DFT-PBE gives a freestanding sheet of Sb3AsP3I3 a formation energy of -0.05 eV per atom.